DFT results

OH-terminated amorphous SiO$_{2}$ (4.1 OH nm⁻²), (cyclopentadienyl)tris(dimethylamido)hafnium adsorbed on a full inhibitor layer of butanoic acid (bound by nPrCOOH + OH* → C4H7O2* + H2O; 3.4 per nm²), less one molecule per cell,, 1.45 nm² cell
functional: r2SCAN+rVV10
remark: one patch of a glass that a learned potential made; the slab has a lower form
d(N_ads–H_surf), shortest: 1.58 angstrom
height of the precursor's Hf relative to the undisturbed layer's topmost non-H atom: 0.5 angstrom
net QTAIM (Bader) charge of the adsorbed species: 0.14 e

β-Si$_{3}$N$_{4}$(0001) surface terminated with 6.0 OH nm⁻² and 6.0 NH nm⁻², bis(tert-butylimido)bis(dimethylamido)molybdenum adsorbed, 1.50 nm² cell
functional: r2SCAN+rVV10
remark: the slab has a lower form
d(N_ads–H_surf), shortest: 1.52 angstrom
maximum relative elongation of the molecule's Mo–N bonds on adsorption: 4 %
net QTAIM (Bader) charge of the adsorbed species: 0.13 e

TiN(111), with a full layer of O in the places of the next N, and H on one O in three, aniline adsorbed, 0.93 nm² cell
functional: r2SCAN+rVV10
d(N_ads–H_surf), shortest: 1.72 angstrom
net QTAIM (Bader) charge of the adsorbed species: 0.10 e

amorphous Si2N2O with 1.7 NH2, 3.4 OH and 3.4 NH per nm², tetrakis(ethylmethylamido)hafnium adsorbed, 1.18 nm² cell
functional: r2SCAN+rVV10
remark: crowded by its periodic images; one patch of a glass that a learned potential made; the slab has a lower form
d(N_ads–H_surf), shortest: 1.64 angstrom
maximum relative elongation of the molecule's Hf–N bonds on adsorption: 3 %
net QTAIM (Bader) charge of the adsorbed species: 0.13 e